Computed values

HSE06 run on rocksalt muriate of potash (space group Fm-3m), substitutional O impurity at the Cl site, with 12.5% oxygen finished: net spin magnetic moment per cell = 1 μ_B, largest on-site spin moment = 0.968 μ_B
r²SCANh run on In3Al2NP4 (space group Cm), neutral In vacancy (next to 4 P), 30-atom cell finished: net spin magnetic moment per cell = 1 μ_B, largest on-site spin moment = 0.258 μ_B
HISS run on LaCu2F8 (space group I422), neutral Xe interstitial, 33-atom cell finished: net spin magnetic moment per cell = 3 μ_B, largest on-site spin moment = 0.967 μ_B
HSE06 run on Mg2ScNbO6 (space group R3), substitutional Sn impurity at the Nb site, 1 in every 4 substituted finished: net spin magnetic moment per cell = 1 μ_B